HSE06 hybrid DFT predicts that Ca2MgSe3 (Immm, No. 71) has an a-axis length of 4.076 Å, a cell length b of 5.843 Å, a unit-cell parameter c of 12.25 Å, a theoretical density of 3.885 g/cm^3, an avg. NN distance r_NN of 2.838 Å and a shortest interatomic contact of 2.784 Å.
DFT (PBEsol) gives La-site Hf in LaAl4 (Immm, No. 71) (1 out of 5) an a-axis length of 4.192 Å, a cell length b of 4.195 Å, a unit-cell parameter c of 11.45 Å, an average nearest-neighbor distance at the 16-coordinate dopant site of 3.364 Å and a per-atom volume change ΔV/V_0 of -3.024 %.
r2SCAN meta-GGA gives Ti-site Ru in LiNbO3-type MgTiO3 (1 out of 8) an a-axis length of 5.074 Å, a unit-cell parameter c of 13.74 Å, an average nearest-neighbor distance at the 3-coordinate dopant site of 1.966 Å and a per-atom volume change ΔV/V_0 of 0.158 %.
r2SCAN meta-GGA predicts that CaPtPdGa2 (I-4m2, No. 119) has an a-axis length of 4.205 Å and a unit-cell parameter c of 10.54 Å.
r2SCAN meta-GGA gives Zn-site Au in Cu2ZnSnSe3Te (Cm, No. 8) (1 out of 4) an a-axis length of 8.238 Å, a cell length b of 8.186 Å, a unit-cell parameter c of 7.119 Å, an average nearest-neighbor distance at the 4-coordinate dopant site of 2.614 Å and a per-atom volume change ΔV/V_0 of 0.560 %.
HSE06 hybrid DFT predicts that Ga2Al5PAs6 (Cm, No. 8) has an a-axis length of 28.57 Å, a cell length b of 3.996 Å and a unit-cell parameter c of 5.646 Å.
r2SCAN meta-GGA predicts that O-site P (site 1 of 2) in inverse trirutile WV2O6 (1 out of 24) has an a-axis length of 4.712 Å, a unit-cell parameter c of 8.841 Å, an average nearest-neighbor distance at the 3-coordinate dopant site of 2.236 Å and a per-atom volume change ΔV/V_0 of 3.655 %.
r²SCAN+D3(BJ) predicts that MoVSe2Te2 (P-6m2) has an a-axis length of 3.449 Å and a unit-cell parameter c of 13.29 Å.
r2SCAN meta-GGA gives Sr8Sb5Te (I-4, No. 82) an a-axis length of 9.996 Å and a unit-cell parameter c of 10.01 Å.
HSE06 hybrid DFT predicts that Sr3SiCl2 (Immm, No. 71) has an a-axis length of 4.576 Å, a cell length b of 6.158 Å, a unit-cell parameter c of 13.54 Å, a theoretical density of 3.150 g/cm^3, an avg. NN distance r_NN of 3.070 Å and a shortest interatomic contact of 3.048 Å.
r2SCAN meta-GGA gives Co-site Pb in C15 NbCo2 (1 out of 16) an a-axis length of 6.779 Å, an average nearest-neighbor distance at the 6-coordinate dopant site of 2.526 Å and a per-atom volume change ΔV/V_0 of 4.776 %.
r2SCAN meta-GGA gives Ge substituting for In in BaCu3InS4 (Ama2) (1 in 4) an a-axis length of 10.53 Å, a cell length b of 10.73 Å, a unit-cell parameter c of 6.688 Å, an average nearest-neighbor distance at the 4-coordinate dopant site of 2.452 Å and a per-atom volume change ΔV/V_0 of -0.539 %.